First-principles data

In$_3$Al$_2$GaSe$_6$, freestanding sheet by PBE (remark: doubtful: it includes the strain energy of another functional's geometry) => mixing enthalpy ΔH$_{mix}$ with respect to InGaSe$_2$ and InAlSe$_2$ in the same 2D structure -8.678 meV/atom
Hf$_2$ZrC$_3$(10$\bar{1}$0) [P$\bar{3}$m1], 5.7 Å slab by WC => mean density of states in a window of roughly ±0.2 eV centred on E$_F$ 0.647 states/eV per atom
Ga$_3$AlIn$_2$N$_6$(10$\bar{1}$0) [P31m], 14.8 Å slab by optB88-vdW => VBM depth below vacuum 5.57 eV
rock-salt ZrN(001) [Fm$\bar{3}$m], 9.1 Å slab by LDA => mean density of states in a window of roughly ±0.2 eV centred on E$_F$ 0.437 states/eV per atom